Computed values

compound & space group & theory & remark & total magnetic moment per atom [μB per atom] \\
\hline
monoclinic CaGaAlO4 & P21/m & r2SCAN meta-GGA & - & 0.00 \\
orthorhombic Ca2Pt & Pnnm & DFT (PBE) & - & 0.00 \\
tetragonal Ba2ScAgSi2 & P-4m2 & r2SCAN+rVV10 & - & 0.00 \\
trigonal Sn17GeSe36 & P-3m1 & r2SCAN+rVV10 & - & 0.00 \\
cubic Rh3InC & Pm-3m & r2SCAN meta-GGA & - & 0.00 \\
cubic CsBaPt4 & F-43m & r2SCAN meta-GGA & - & 0.00 \\
hexagonal Li4PtIn & P6/mmm & r2SCAN meta-GGA & - & 0.00 \\
Zr5Al4 & P63/mcm & r2SCAN meta-GGA & - & 0.00 \\
rhombohedral Pu2Ni3Al & R-3m & r2SCAN meta-GGA & - & 0.00 \\
tetragonal Zr3Rh4Cd2 & I4/mmm & r2SCAN+rVV10 & - & 0.00 \\
orthorhombic KCuZrSe3 & Cmcm & r2SCAN+rVV10 & - & 0.00 \\
hexagonal ThRh2 & P63/mmc & DFT (PBE) & - & 0.00 \\
tetragonal Pt4Pb2Si & I4/mmm & r2SCAN meta-GGA & - & 0.00 \\
monoclinic Cs6LaSc(AsO4)4 & C2/m & PBE0 & - & 0.00 \\
IrPS & Pca21 & r2SCAN meta-GGA & - & 0.00 \\
tetragonal RaCuN & P4/mmm & r2SCAN+rVV10 & - & 0.00 \\
Ba2YNbO6 & Fm-3m & r2SCAN meta-GGA & - & 0.00 \\
orthorhombic EuScF5 & Immm & r2SCAN meta-GGA & the magnetic order is undecided & 1.00 \\
orthorhombic ZrHgCd2 & Cmcm & DFT (PBE) & - & 0.00 \\
orthorhombic ScTcSi & Pnma & r2SCAN meta-GGA & - & 0.00 \\
CsRh2BiSb & I4mm & DFT (PBE) & - & 0.00 \\
monoclinic ZrNF & P21/c & r2SCAN meta-GGA & - & 0.00 \\
monoclinic Gd2O3 & - & r2SCAN meta-GGA & the magnetic order is undecided & 0.00 \\
β-ZrNI & - & r2SCAN+D4 & - & 0.00 \\
RhZnGa & Fdd2 & DFT (PBE) & - & 0.00 \\
cubic NbRh3 & Pm-3m & DFT (PBE) & - & 0.00 \\
Pt2HgIn & P4/mmm & DFT (PBE) & - & 0.00 \\
trigonal Zr2HgBiN & P3m1 & r2SCAN meta-GGA & - & 0.00 \\
hexagonal PtAgH & P63mc & r2SCAN meta-GGA & - & 0.00 \\
Cs6PdS2 & P-31m & r2SCAN+rVV10 & - & 0.00 \\
Zr2AlSi & Amm2 & r2SCAN meta-GGA & - & 0.00 \\
monoclinic BaPaRhIr & P21/m & r2SCAN meta-GGA & - & 0.00 \\